Simulation summary

Compound  System  Method  Remark  Intrinsic coercive field from the maximum slope of the switching path, forward [MV/cm]  Homogeneous-switching coercive field from the path's steepest slope, backward [MV/cm]
thulium-doped Hf₀.₅Zr₀.₅O₂ in the polar Pca2_1 phase, Tm on 6.25% of cation sites with compensating V_O on 1.56% of O sites  stress-free, one quasi-random Hf15Zr15Tm2O63 cell, uniform polarization reversal with the polar and spacer layers swapping roles  GGA-PBEsol  the same calculation in r2SCAN+rVV10 missed its lab check; real films switch at far lower fields  10.2  9.0
Si/Ce co-substituted Pca2₁ HfO₂ (Si on 3.12% of cation sites, Ce on 3.12% of cation sites)  stress-free, one quasi-random Hf30SiCeO64 cell, uniform polarization reversal with oxygen crossing the cation planes, through Pbcm  GGA-PBEsol  the same calculation in r2SCAN+rVV10 missed its lab check; real films switch at far lower fields  19.8  18.2
wurtzite-phase Al₀.₇₅Sc₀.₂₅N in which arsenic occupies 8.33% of the anion positions  stress-free, one quasi-random Al36Sc12N44As4 cell, uniform polarization reversal through the layered hexagonal structure  r²SCAN  the same calculation in r2SCAN+rVV10 missed its lab check; real films switch at far lower fields  26.1  24.1
Mg and Si co-doped wurtzite AlN (8.33% and 8.33% of cation sites, respectively)  (0001) film at 0% biaxial strain, one quasi-random Al40Mg4Si4N48 cell, uniform polarization reversal through the layered hexagonal structure  GGA-PBEsol  the same calculation in r2SCAN+rVV10 missed its lab check; real films switch at far lower fields  35.5  35.4
neodymium-doped ZrO₂ in the polar Pca2_1 phase, Nd on 6.25% of cation sites with compensating V_O on 1.56% of O sites  (001) film at -2% biaxial strain, one quasi-random Zr30Nd2O63 cell, uniform polarization reversal with the polar and spacer layers swapping roles  GGA-PBEsol  the same calculation in r2SCAN+rVV10 missed its lab check; real films switch at far lower fields  8.0  4.3
yttrium-doped Hf₀.₇₅Zr₀.₂₅O₂ in the polar Pca2_1 phase, Y on 12.5% of cation sites with compensating V_O on 3.12% of O sites  stress-free, one quasi-random Hf21Zr7Y4O62 cell, uniform polarization reversal with oxygen crossing the cation planes, through Pbcm  r²SCAN+rVV10  this method missed its lab check; real films switch at far lower fields  22.1  29.9
Ca and Hf co-doped wurtzite AlN (16.7% and 16.7% of cation sites, respectively)  (0001) film at -1% biaxial strain, one quasi-random Al32Ca8Hf8N48 cell, uniform polarization reversal through the layered hexagonal structure  GGA-PBEsol  the same calculation in r2SCAN+rVV10 missed its lab check; real films switch at far lower fields  30.0  29.9
Ca and Ti co-doped wurtzite AlN (8.33% and 8.33% of cation sites, respectively)  (0001) film at +1% biaxial strain, one quasi-random Al40Ca4Ti4N48 cell, uniform polarization reversal through the layered hexagonal structure  r²SCAN+rVV10  this method missed its lab check; real films switch at far lower fields  28.2  27.1